Compound & Symmetry & Case & Method & Remark & Result \\
\hline
Sc5Co4Ni & P4/mmm & - & HSE06 hybrid DFT & - & theoretical band gap Eg 0.00 eV \\
In2B3AsBi4 & R3m, #160 & - & DFT-LDA & - & ΔHf 0.52 eV/atom \\
Nb2WCN2 & Amm2, #38 & under +1.5% shear between [010] and [001] & DFT (PBEsol) & - & softest optical mode frequency at q = 0 (negative if unstable) 158.1 cm^-1 \\
ordered In0.2Ga0.8P0.8Sb0.2 & R3m, #160 & - & DFT (PBEsol) & - & ΔHf -0.26 eV/atom \\
In3AlN3Sb & P3m1, #156 & - & DFT (PBEsol) & - & softest optical mode frequency at q = 0 (negative if unstable) 40.30 cm^-1 \\
In4AlP4Bi & Imm2, #44 & - & r2SCAN+SOC & - & theoretical band gap Eg 0.00 eV \\
Nb3Sc2Zn & P4/mmm & - & DFT (PBEsol) & - & softest optical mode frequency at q = 0 (negative if unstable) 63.07 cm^-1 \\
Sr6GeO8 & Fm-3m, #225 & - & DFT (PBEsol) & - & mean atomic volume 16.5 A^3/atom \\
ordered Ba0.5Sr0.5CdF4 & Cm, #8 & - & AK13 & doubtful & hole conductivity effective mass (directional harmonic mean) 3.112 m_0 \\
ordered Hg0.25Mg0.75Se0.75Te0.25 & P3m1, #156 & biaxially strained by -2.4% in the (11-20) plane & PBEsol+D3 & doubtful: this method may have relaxed the cell to another structure than the given one & energy relative to the unstrained structure 1.571 meV/atom; average in-plane stress (tensile positive) -0.286 GPa \\
Si2Sn & P4/nmm & - & DFT (PBEsol) & - & average DOS within approximately ±0.2 eV of the Fermi level 0.319 states/eV per atom; direction-averaged Drude plasma frequency 6.457 eV; Drude ħω_p (ab-plane component) 7.886 eV; Drude ħω_p (c-axis component) 0.836 eV; direction-averaged resistivity scaling figure of merit (ρ0λ) 14.05 10⁻¹⁶ Ω m²; in-plane ρλ product 9.451 10⁻¹⁶ Ω m² \\
ordered AlSb0.5As0.5 & P4/mmm, #123 & - & HSE06 hybrid DFT & without LO-TO splitting & ω_max(Γ) 256 cm^-1 \\
LiMgAlO3 (lithium magnesium aluminum oxide) & Imm2, #44 & - & r2SCAN meta-GGA & - & theoretical density 3.561 g cm⁻³; mean nearest-neighbour distance 1.955 Å; lattice constant a 2.843 Å; b 3.973 Å; unit cell dimension c 8.772 Å; Al-site bond length averaged over the 6 nearest neighbours 1.944 Å \\
Ga7As5Sb2 & I-4m2, #119 & - & PET-OMat-S (machine-learned potential) & without LO-TO splitting & ω_max(Γ) 253 cm^-1 \\
SrEuAu2P2 (strontium europium gold phosphide) & Imm2, #44 & - & PBEsol+U+SOC & - & net magnetization 1.17 μB per atom \\
Pb2CaSbBr2Cl & P4/mmm, #123 & - & r2SCAN meta-GGA & without LO-TO splitting & ω_max(Γ) 192 cm^-1 \\